Calculated properties

Task: estimate the LDA result for monoclinic Os2P2NCl (space group #7) (-2.25% uniaxial strain along [010]).
Answer: strain energy 9.194 meV/atom and σ_uniaxial (tensile > 0) -9.678 GPa